First-principles data

PaSeCl2 [P21/m] by HSE06 hybrid DFT => calculated min. direct gap 2.60 eV
LiAcPuO5 [C2/c, No. 15] by r2SCAN meta-GGA => calculated min. direct gap 0.99 eV, calculated fundamental gap including spin–orbit effects 0.67 eV
CaYGa3O7 [Cmm2, No. 35] by HSE06 hybrid DFT => calculated min. direct gap 4.95 eV, calculated fundamental gap including spin–orbit effects 4.95 eV
Sr3Fe2MoO9 [P-3m1, No. 164] by HSE06 hybrid DFT => calculated min. direct gap 3.08 eV
CsKPb2As2 [P3m1, No. 156] by HSE06 hybrid DFT => calculated min. direct gap 0.88 eV, calculated fundamental gap including spin–orbit effects 0.44 eV, calculated SOC-corrected minimum direct gap 0.50 eV
NH4VO3 [Pbcm, No. 57] by HSE06 hybrid DFT => calculated min. direct gap 4.78 eV, calculated fundamental gap including spin–orbit effects 4.70 eV
Cd5OS4 [I-4m2, No. 119] by HSE06 hybrid DFT => calculated min. direct gap 1.74 eV, calculated fundamental gap including spin–orbit effects 1.73 eV
Cs2AtBr7 [I4/mmm, No. 139] by r2SCAN+rVV10 => calculated min. direct gap 1.78 eV, calculated fundamental gap including spin–orbit effects 1.48 eV, calculated SOC-corrected minimum direct gap 1.58 eV
Na2MgMnF6 [P2_1/c, No. 14] by r2SCAN+U => calculated min. direct gap 4.16 eV
CmB3O6 [C2/c, No. 15] by r2SCAN meta-GGA => calculated min. direct gap 4.54 eV
RbNp2S4 [P2/m] by HSE06 hybrid DFT => calculated min. direct gap 1.03 eV
LiInNpBr6 [P-31c, No. 163] by r2SCAN+U => calculated min. direct gap 1.16 eV, calculated fundamental gap including spin–orbit effects 0.98 eV